Simulation summary

| Crystal | System | Functional | Remark | Result |
|---|---|---|---|---|
| rupture of the Si–N linkage of Si(OH)3–NHSiH3 (a molecular model of silicon nitride) on reaction with the F⁻ ion in water | 1 further explicit water, etchant at 1 mol/L, associative path | ωB97M-V/SMD//B3LYP-D4 | this method missed its lab check; the change with temperature is unreliable; with so few waters the separated reactants lie too high, so the etchant seems too reactive; ωB97M-V's Si-N barriers are far below those from measured etch rates | ΔG‡ at 80 °C (maximum rise in G from the reactants or any prior minimum) 48.5 kJ/mol; log10(k_Eyring/s⁻¹) per bond at 80 °C with 1 mol/L etchant 5.7 |
| Si-O bond breaking by H2O2(aq), without O-O scission, in SiO2 modeled as a Si(OSiH3)F2-OSiH3 cluster | 3 further explicit waters, etchant at 1 mol/L, associative path | ωB97M-V/SMD//B3LYP-D4 | this method missed its lab check; the change with temperature is unreliable | ΔG‡ at 80 °C (maximum rise in G from the reactants or any prior minimum) 83.4 kJ/mol; log10(k_Eyring/s⁻¹) per bond at 80 °C with 1 mol/L etchant 0.5 |
| aqueous cleavage of the Si-Sb bond of SiH2(OH)-SbH2 (a cluster model of antimony-doped silicon) by F⁻ | 3 further explicit waters, etchant at 1 mol/L, associative path | ωB97M-V/SMD//B3LYP-D4 | this method missed its lab check; the change with temperature is unreliable | ΔG‡ at 80 °C (maximum rise in G from the reactants or any prior minimum) 52.2 kJ/mol; log10(k_Eyring/s⁻¹) per bond at 80 °C with 1 mol/L etchant 5.1 |
| Si–N bond-breaking reaction between HF2⁻ and a cluster mimicking silicon nitride (Si(NH2)(OH)2-NH2) under aqueous conditions | 3 further explicit waters, etchant at 1 mol/L, associative path | ωB97M-V/SMD//B3LYP-D4 | this method missed its lab check; the change with temperature is unreliable; ωB97M-V's Si-N barriers are far below those from measured etch rates | ΔG‡ at 80 °C (maximum rise in G from the reactants or any prior minimum) 49.1 kJ/mol; log10(k_Eyring/s⁻¹) per bond at 80 °C with 1 mol/L etchant 5.6 |
| aqueous cleavage of the Ge-O bond of Ge(GeH3)3-OH (a cluster model of germanium) by F⁻ | 3 further explicit waters, etchant at 1 mol/L, associative path | ωB97M-V/SMD//B3LYP-D4 | this method missed its lab check; the change with temperature is unreliable | ΔG‡ at 80 °C (maximum rise in G from the reactants or any prior minimum) 86.2 kJ/mol; log10(k_Eyring/s⁻¹) per bond at 80 °C with 1 mol/L etchant 0.1 |
| aqueous cleavage of the Ge-O bond of GeH3-OH by H2O2 (keeping its O-O bond) | 3 further explicit waters, etchant at 1 mol/L, associative path | ωB97M-V/SMD//B3LYP-D4 | this method missed its lab check; the change with temperature is unreliable | ΔG‡ at 80 °C (maximum rise in G from the reactants or any prior minimum) 101.0 kJ/mol; log10(k_Eyring/s⁻¹) per bond at 80 °C with 1 mol/L etchant -2.1 |
| Si-N bond breaking in silicon nitride (modeled by the cluster Si(NH2)2(OH)-NHSiH3) by an aqueous etchant of HF plus H3PO4 | 3 further explicit waters, etchant at 1 mol/L, its parts already together, associative path | ωB97M-V/SMD//B3LYP-D4 | this method missed its lab check; the change with temperature is unreliable; the vibrations don't confirm a saddle; probably overstates the barrier, as another protonated group would leave first; ωB97M-V's Si-N barriers are far below those from measured etch rates | Gibbs free energy of activation ΔG‡ at 80 °C for the greatest climb from the reactants or any previously reached minimum (whether or not on the path) 70.1 kJ/mol; log10 of the pseudo-first-order Eyring rate constant per bond in s⁻¹ at 80 °C and 1 mol/L preassociated etchant 2.5; Gibbs free energy of activation ΔG‡ at 160 °C for the greatest climb from the reactants or any previously reached minimum (whether or not on the path) 71.3 kJ/mol; log10 of the pseudo-first-order Eyring rate constant per bond in s⁻¹ at 160 °C and 1 mol/L preassociated etchant 4.4 |
| breaking of the silicon-silicon bond in Si(SiH3)(OH)2-SiH3 (a molecular model of silicon) by liquid water | 3 further explicit waters, in pure water, direct path with no adduct | ωB97M-V/SMD//B3LYP-D4 | this method missed its lab check; the change with temperature is unreliable | ΔG‡ at 80 °C (maximum rise in G from the reactants or any prior minimum) 96.4 kJ/mol; log₁₀(k_TST/s⁻¹) per bond (pure H₂O, 80 °C) -1.4; ΔG‡ at 160 °C (maximum rise in G from the reactants or any prior minimum) 110.5 kJ/mol; log₁₀(k_TST/s⁻¹) per bond (pure H₂O, 160 °C) -0.4 |
| aqueous cleavage of the Si-O bond of Si(OH)3-OH by HF with acetic acid | 3 further explicit waters, etchant at 1 mol/L, its parts already together, associative path | ωB97M-V/SMD//B3LYP-D4 | this method missed its lab check; the change with temperature is unreliable | ΔG‡ at 80 °C (maximum rise in G from the reactants or any prior minimum) 59.8 kJ/mol; log10 of the pseudo-first-order Eyring rate constant per bond in s⁻¹ at 80 °C and 1 mol/L preassociated etchant 4.0 |
| the aqueous cleavage of the Zr-O bond of Zr(OH)2F-OZr(OH)3 (a cluster model of ZrO2) by H2O2 (keeping its O-O bond) | 3 further explicit waters, etchant at 1 mol/L, a path on which the metal first binds the new group | ωB97M-V/SMD//B3LYP-D4 | this method missed its lab check; the change with temperature is unreliable; a lower path may exist; the metal has fewer neighbors than in many solids, so may react far more easily than its film; the metal may hold too few waters; ωB97M-V's barriers on metals are below measured ones; forms with a further bridge, which can be much lower, were left out | Gibbs free energy of activation ΔG‡ at 80 °C for the greatest climb from the reactants or any previously reached minimum (whether or not on the path) 97.8 kJ/mol; log10(k_Eyring/s⁻¹) per bond at 80 °C with 1 mol/L etchant -1.6 |
| ethylenediamine-assisted hydrolysis of the Si–C bond in the low-k organosilicate cluster model SiF3–CH3 in aqueous solution | 3 further explicit waters, etchant at 1 mol/L, associative path | ωB97M-V/SMD//B3LYP-D4 | this method missed its lab check; the change with temperature is unreliable | ΔG‡ at 80 °C (maximum rise in G from the reactants or any prior minimum) 138.5 kJ/mol; log10(k_Eyring/s⁻¹) per bond at 80 °C with 1 mol/L etchant -7.6 |
| aqueous cleavage of the Si-O bond of SiF3-OAs(OH)2 (a cluster model of arsenic-doped oxide) by water (helped by H3PO4) | 3 further explicit waters, etchant at 1 mol/L, associative path | ωB97M-V/SMD//B3LYP-D4 | this method missed its lab check; the change with temperature is unreliable | ΔG‡ at 80 °C (maximum rise in G from the reactants or any prior minimum) 52.9 kJ/mol; log10(k_Eyring/s⁻¹) per bond at 80 °C with 1 mol/L etchant 5.0; ΔG‡ at 160 °C (maximum rise in G from the reactants or any prior minimum) 71.9 kJ/mol; log10(k_Eyring/s⁻¹) per bond at 160 °C with 1 mol/L etchant 4.3 |
| Ge-Si bond oxidation in an aqueous medium with H2O2 as the oxidizing agent (SiGe represented by a Ge(OH)3-SiH3 cluster) | 3 further explicit waters, etchant at 1 mol/L, multistep oxidation | ωB97M-V/SMD//B3LYP-D4 | this method missed its lab check; the change with temperature is unreliable; ωB97M-V's barriers for Ge and SiGe are far above those from measured etch rates | ΔG‡ at 80 °C (maximum rise in G from the reactants or any prior minimum) 96.5 kJ/mol; log10(k_Eyring/s⁻¹) per bond at 80 °C with 1 mol/L etchant -1.4 |
| F⁻-assisted reaction Si(OSiH3)2F-OSiH3 + H2O (aq, Si-O cleavage, SiO2 cluster model) | 3 further explicit waters, etchant at 1 mol/L, associative path | ωB97M-V/SMD//B3LYP-D4 | this method missed its lab check; the change with temperature is unreliable | ΔG‡ at 80 °C (maximum rise in G from the reactants or any prior minimum) 61.3 kJ/mol; log10(k_Eyring/s⁻¹) per bond at 80 °C with 1 mol/L etchant 3.8 |
| Si–N bond-breaking reaction between NH2O⁻ and a cluster mimicking silicon nitride (SiF3-N(SiH3)2) under aqueous conditions | 3 further explicit waters, etchant at 1 mol/L, associative path | ωB97M-V/SMD//B3LYP-D4 | this method missed its lab check; the change with temperature is unreliable; rough, as its top isn't a saddle; ωB97M-V's Si-N barriers are far below those from measured etch rates | ΔG‡ at 80 °C (maximum rise in G from the reactants or any prior minimum) 279.6 kJ/mol; log10(k_Eyring/s⁻¹) per bond at 80 °C with 1 mol/L etchant -28.5 |
| Ge-Sn bond oxidation in an aqueous medium with H2O2 as the oxidizing agent (GeSn represented by a Ge(OH)3-SnH3 cluster) | 3 further explicit waters, etchant at 1 mol/L, multistep oxidation | ωB97M-V/SMD//B3LYP-D4 | this method missed its lab check; the change with temperature is unreliable; probably too high, as this functional overestimates saddles with a long O-O bond | ΔG‡ at 80 °C (maximum rise in G from the reactants or any prior minimum) 140.8 kJ/mol; log10(k_Eyring/s⁻¹) per bond at 80 °C with 1 mol/L etchant -8.0 |
| Ge–Si bond oxidation in GeHF2-SiH3 (SiGe model cluster) by aqueous HO2⁻ | 3 further explicit waters, etchant at 1 mol/L, multistep oxidation | ωB97M-V/SMD//B3LYP-D4 | this method missed its lab check; the change with temperature is unreliable; ωB97M-V's barriers for Ge and SiGe are far above those from measured etch rates | Gibbs free energy of activation ΔG‡ at 80 °C for the greatest climb from the reactants or any previously reached minimum (whether or not on the path) 60.5 kJ/mol; log10(k_Eyring/s⁻¹) per bond at 80 °C with 1 mol/L etchant 3.9 |
| Si–O bond cleavage in Si(OH)3-OSi(OH)3 (a cluster model of SiO2) by OH⁻ in aqueous solution | 3 further explicit waters, etchant at 1 mol/L, associative path | ωB97M-V/SMD//B3LYP-D4 | this method missed its lab check; the change with temperature is unreliable | ΔG‡ at 80 °C (maximum rise in G from the reactants or any prior minimum) 44.3 kJ/mol; log10(k_Eyring/s⁻¹) per bond at 80 °C with 1 mol/L etchant 6.3 |
| the aqueous cleavage of the Si-O bond of Si(OSiH3)2(SiH3)-OSiH3 (a cluster model of silicon's native oxide) by F⁻ | 3 further explicit waters, etchant at 1 mol/L, associative path | ωB97M-V/SMD//B3LYP-D4 | this method missed its lab check; the change with temperature is unreliable | ΔG‡ at 80 °C (maximum rise in G from the reactants or any prior minimum) 81.3 kJ/mol; log10(k_Eyring/s⁻¹) per bond at 80 °C with 1 mol/L etchant 0.8 |
| aqueous oxidation of the Si-Si bond of Si(OSiH3)2(SiH3)-SiH3 (a cluster model of silicon under its native oxide) by peracetic acid | 3 further explicit waters, etchant at 1 mol/L, multistep oxidation | ωB97M-V/SMD//B3LYP-D4 | this method missed its lab check; the change with temperature is unreliable | ΔG‡ at 80 °C (maximum rise in G from the reactants or any prior minimum) 100.3 kJ/mol; log10(k_Eyring/s⁻¹) per bond at 80 °C with 1 mol/L etchant -2.0 |
| aqueous cleavage of the B-N bond of B(OH)2-NHB(NH2)2 (a cluster model of boron nitride) by HF2⁻ | 3 further explicit waters, etchant at 1 mol/L, associative path | ωB97M-V/SMD//B3LYP-D4 | this method missed its lab check; the change with temperature is unreliable | ΔG‡ at 80 °C (maximum rise in G from the reactants or any prior minimum) 69.5 kJ/mol; log10(k_Eyring/s⁻¹) per bond at 80 °C with 1 mol/L etchant 2.6 |
| breaking of the Si–O bond in the SiO2 model compound Si(OSiH3)F2-OSiH3 by HF combined with HCl under aqueous conditions | 3 further explicit waters, etchant at 1 mol/L, its parts already together, associative path | ωB97M-V/SMD//B3LYP-D4 | this method missed its lab check; the change with temperature is unreliable | ΔG‡ at 80 °C (maximum rise in G from the reactants or any prior minimum) 58.6 kJ/mol; log10 of the pseudo-first-order Eyring rate constant per bond in s⁻¹ at 80 °C and 1 mol/L preassociated etchant 4.2 |
| Ge–O bond cleavage in GeH2(SiH3)-OH (a cluster model of SiGe) by HCl in aqueous solution | 3 further explicit waters, etchant at 1 mol/L, its parts already together, associative path | ωB97M-V/SMD//B3LYP-D4 | this method missed its lab check; the change with temperature is unreliable | ΔG‡ at 80 °C (maximum rise in G from the reactants or any prior minimum) 33.1 kJ/mol; log10 of the pseudo-first-order Eyring rate constant per bond in s⁻¹ at 80 °C and 1 mol/L preassociated etchant 8.0 |
| In–P bond cleavage in In(OH)2(H2O)-PH2 (a cluster model of InP) by HBr in aqueous solution | 3 further explicit waters, etchant at 1 mol/L, its parts already together, a path on which the metal first binds the new group | ωB97M-V/SMD//B3LYP-D4 | this method missed its lab check; the change with temperature is unreliable; a lower path may exist; the metal has fewer neighbors than in many solids, so may react far more easily than its film; the metal may hold too few waters; ωB97M-V's barriers on metals are below measured ones | ΔG‡ at 80 °C (maximum rise in G from the reactants or any prior minimum) 120.0 kJ/mol; log10 of the pseudo-first-order Eyring rate constant per bond in s⁻¹ at 80 °C and 1 mol/L preassociated etchant -4.9 |